crystal	symmetry	case	functional	remark	result
gas-phase electron-impact dissociative ionization e + GeH(NH2)3 → Ge(NH2)3⁺ + H + 2e	-	-	PBE0-D3(BJ)//ωB97X-D3(BJ)	not checked against measurements	thermochemical threshold at 0 K 9.35 eV
two-atom system of uncharged Ti and As in free space	-	lowest electronic state found, head-on collision, vs. center-of-mass energy	scalar-relativistic CCSD(T)	not checked against measurements	classical turning point at 100 eV 1.020 Å; classical turning point at 300 eV 0.772 Å; classical turning point at 1000 eV 0.535 Å; classical turning point at 3000 eV 0.3736 Å
clean (110)-oriented RuAl surface	-	surface Ru atom (bonded to 6 Al and 4 Ru, and to O of the adsorbate; 0.1 Å above the adsorbate-free surface's top heavy atom; one of 2 alike) beside reacted W(CO)6 (split into C4O4W (on Al and Ru) and 2 × CO (on Ru)), 1.00 nm⁻² coverage	PBEsol ΔSCF on r2SCAN+rVV10 geometries	its lab check passed, but had no case like this; its calibration, in a metal, may not carry over; other products may be lower	BE(Ru 3d5/2) relative to the Fermi edge with single-line experimental calibration 278.68 eV
3C-SiC	-	point defect Zn_C, defect charge +1, spin moment 3 μB, concentration 1·10²⁰ cm⁻³, neglecting scattering by free electrons and holes	HSE06 (partly with r2SCAN force constants) + T-matrix and Boltzmann transport	the same calculation in r2SCAN missed its lab check on dopants that give free carriers; the defect's scattering is probably a little low; leaves out scattering by the defect's spin or reorientation; from a small supercell, whose images affect the defect strongly	average phonon-defect relaxation rate 1/τ at 2 THz, force-constant change only 0.20 ns⁻¹; average phonon-defect relaxation rate 1/τ at 3 THz, force-constant change only 1.2 ns⁻¹; average phonon-defect relaxation rate 1/τ at 4 THz, force-constant change only 5.6 ns⁻¹; average phonon-defect relaxation rate 1/τ at 6 THz, force-constant change only 260 ns⁻¹; average phonon-defect relaxation rate 1/τ at 8 THz, force-constant change only 140 ns⁻¹; average phonon-defect relaxation rate 1/τ at 12 THz, force-constant change only 110 ns⁻¹
romarchite (SnO)	-	point defect Au_Sn	DD-RSH-CAM	this method missed its lab check	maximum stable charge state, q_max 0.00 e
a-SiO2 (4.1 OH/nm²)	-	reaction O-H* + MoF6 → O-MoF5* + HF at a full inhibitor layer of bis(dimethylamino)dimethylsilane (bound by SiMe2(NMe2)2 + H* → SiC4H12N* + C2H7N; 2.1 per nm²), less one molecule per cell,, in-plane cell area 1.45 nm²	r2SCAN+rVV10	one patch of a glass that a learned potential made; the reference layer relaxed to a lower form; the slab has a lower form	atoms-in-molecules (AIM) charge of the reacting O atom at the transition state -1.41 e; atoms-in-molecules (AIM) charge of the reacting H atom at the transition state 0.71 e; atoms-in-molecules (AIM) charge of the reacting Mo atom at the transition state 3.02 e; atoms-in-molecules (AIM) charge of the reacting F atom at the transition state -0.71 e
Si	-	point defect Fe_i, charge q = 0, 2S = 2, n_def = 1×10²⁰ cm⁻³	PBEsol (partly with r2SCAN force constants) + T-matrix and Boltzmann transport	the same calculation in r2SCAN missed its lab check; leaves out scattering by the defect's spin or reorientation; from a small supercell, whose images affect the defect strongly	mode-averaged phonon-defect scattering rate at ν = 1 THz 0.15 ns⁻¹; mode-averaged phonon-defect scattering rate at ν = 1.5 THz 0.92 ns⁻¹; mode-averaged phonon-defect scattering rate at ν = 2 THz 3.9 ns⁻¹; mode-averaged phonon-defect scattering rate at ν = 3 THz 47 ns⁻¹; mode-averaged phonon-defect scattering rate at ν = 4 THz 76 ns⁻¹; mode-averaged phonon-defect scattering rate at ν = 6 THz 110 ns⁻¹
loss of PF3 from gas-phase W(PF3)3⁺ to form W(PF3)2⁺	-	-	ωB97M-V//ωB97X-D3(BJ)	not checked against measurements; far from the other functionals; a ground state's spin is unsure	ΔE_diss(0 K) 1.76 eV
AlH2(iPr-amd) adsorbed on Al/Ni-terminated NiAl(110)	-	iPr-amd: N,N'-diisopropylacetamidinate	RPBE//rev-vdW-DF2	the same calculation in rev-vdW-DF2 missed its lab check	ΔE_ads (negative for stable adsorption) -1.11 eV; reaction energy to form it from solid aluminum and gaseous CH4, NH3 and H2 6.83 eV
hydroxylated α-Al2O3(0001) with a bridging OH density of 15.3 nm⁻²	-	band of the bend of OH bonded to two Al (one mode per cell) at the reacting site before the step O-MoF5* + H2O → O-MoF4(OH)* + HF (earlier: MoF6 binds at O-H and loses F as HF), 1.4 nm² per periodic cell	r2SCAN+rVV10	not checked against measurements; less sure, as it couples to atoms that were held	surface-normal component of the infrared intensity per cell 0.3 km/mol
monoclinic HfO2	P21/c	Pb on Hf's site	r²SCAN	-	r_min(Pb–O), charge state q = 0 2.11 Å; off-center displacement of Pb (charge state 0) 0.05 Å
an O vacancy in a stack of amorphous Al2O3 between W(110) electrodes with 6.2 more O per nm²	-	5.4 Å from the electrode's outer plane at interface 1, in the amorphous Al2O3, at a site bonded to 4 Al, 8.8×10¹³ per cm²	LAK	one site in one model; unstable Bader basins	Bader charge transfer from defect to electrode, in electrons gained by the electrode 0.98
the gas-phase dissociative ionization e⁻ + SbMe2(SMe) → SbMe(SMe)⁺ + CH3 + 2 e⁻	-	-	PBE0-D3(BJ)//ωB97X-D3(BJ)	not checked against measurements	thermochemical threshold at 0 K 9.35 eV
(110)Si/SiO2 structure (model no. 2)	-	mean line of the regular O atoms inside the amorphous SiO2 in a stack	PBEsol on HSE06 geometries	one small model of the interface	spread (standard deviation) of initial-state 1s core-level shifts among oxygen atoms 0.17 eV
SiMe3(NHSiMe3) adsorbed on bare monoclinic WO3(001)	-	non-dissociative adsorption, θ = 0.92 nm⁻²	RPBE-D3//r2SCAN+rVV10	not checked against measurements; the gap nearly closes, so it's sensitive to the cell and method; at best metastable, as a reacted form is lower in r2SCAN+rVV10	binding energy to the surface (negative if bound) -1.02 eV
In-Ga-Zn oxide (amorphous, 1:2:1 metal atomic ratio)	-	In atom (with a share of the trapped electrons; neighbours O at 2.23, 2.24 and 2.33 Å; nearest metal Zn at 3.00 Å; 2.3 Å from the defect) at an O vacancy holding one H (charge -1; as H on metal; the missing O was bonded to 3 In and 1 Ga; nearest metals Ga at 2.3 Å, In at 2.3 Å, In at 2.4 Å, In at 2.5 Å and Zn at 3.1 Å)	r²SCAN	not checked against measurements; a learned potential made the glass; it may ionize in a larger cell; metals trap two of the electrons, and in HSE06 such forms are almost never as stable as charge +1; includes a lasting rearrangement of the glass; without the cell's charged background, about 0.2 eV higher per unit of positive charge; with the core hole its sign may differ	initial-state ΔBE(In 1s) vs. the In mean in the defect-free film 0.04 eV; initial-state ΔBE(In 1s) vs. the same atom without the defect -0.64 eV